compound, symmetry, method, remark, E_f [eV per atom]
LuCuAl4Ge2, R-3m, HSE06, doubtful: it includes the strain energy of another functional's geometry, -0.35
MnAl2GeO6, "R3, no. 146", PBEsol, -, -2.30
Pb5Si10C, "P3m1, no. 156", vdW-DF2, doubtful: it includes the strain energy of another functional's geometry, 0.46
FeCoSi, "P6_3/mmc, no. 194", PBEsol, -, -0.43